{"formula": "PtAl₂", "sg": "Fm3̄m", "case": "Pt-site Ti", "xc": "PBEsol on r2SCAN geometries", "remark": "not checked against measurements", "solution energy of Ti relative to bulk Ti and bulk Pt [eV]": 4.35}
{"formula": "Ni_i in amorphous Zr₂Al₂O₇", "case": "charge state q = +3, electron chemical potential at midgap, average over the cells' most stable sites", "xc": "HSE06 on r2SCAN geometries", "remark": "not checked against measurements; a learned potential made the glass", "solution energy relative to a free nickel atom [eV]": -1.70}